triclinic Ti2Sn2Te3SSe4 in P1, +1.2% shear strain between [010] and [001]; r2SCAN+SOC; calculated smallest direct gap 0.594 eV